Calculations on Mn₂Sn₃Pb in Fmm2, no. 42 with MACE-MPA-0 (machine-learned potential) yield a Voigt–Reuss–Hill shear modulus of 28.79 GPa, a Hill-averaged Young's modulus of 71.52 GPa, a Γ-point frequency of the computational cell's topmost phonon branch of 152.8 cm-1, a mixing energy relative to MnSn₂ and MnPb₂ in the I4/mcm structure of 22.18 meV/atom, a Poisson's ratio (Hill) of 0.242 and a longitudinal sound velocity vl (polycrystalline) of 3.126 km/s.

With r2SCAN+D3(BJ), we obtain for a two-dimensional crystal of 1T-SnS₂ (5 layers) a nearest-neighbor distance averaged over all atoms of 2.569 angstrom, a distance between the outermost atomic planes of 26.79 angstrom and a mean interlayer distance of 5.965 angstrom.